Simulation summary

Task: estimate the r²SCAN+rVV10 result for a vacuum-separated ZrO₂ (101) slab containing 2 cation planes and constructed from the tetragonal structure (space group P42/nmc) (planes indexed using lattice constants 3.6, 3.6, 5.2 Å, after adsorption of 4 H₂O on each face of the 45 Å² cell) (remark: not checked against measurements).
Answer: formation energy relative to monoclinic P21/c bulk and gas-phase H₂O at 0 K -172.3 meV per cation and relative energy of the parent bulk polymorph, referenced to bulk monoclinic P21/c 60.9 meV per cation

Task: estimate the r²SCAN+rVV10 result for a substrate-free Hf₀.₅Zr₀.₅O₂ film 8 cation layers thick, cut parallel to the (1̄01) plane of the monoclinic P21/c crystal (4 H₂O adsorbed on each side of the slab per 35 Å² cell, alternating Hf and Zr cation planes) (remark: not checked against measurements).
Answer: formation energy relative to monoclinic P21/c bulk and gas-phase H₂O at 0 K -171.9 meV per cation

Task: estimate the r²SCAN on r²SCAN+rVV10 geometries result for an isolated slab with 6 metal-atom layers built from bulk antipolar Pbca HfO₂ in the (010) orientation (planes indexed using lattice constants 10.0, 5.2, 5.0 Å, after adsorption of 2 H₂O on each face of the 50 Å² cell) (remark: not checked against measurements).
Answer: formation energy relative to monoclinic P21/c bulk and gas-phase H₂O at 0 K 160.1 meV per cation and relative energy of the parent bulk polymorph, referenced to bulk monoclinic P21/c 44.1 meV per cation